We ran LDA on SiS2-type BeCl$_{2}$ and found that its calculated band-gap energy is 5.96 eV.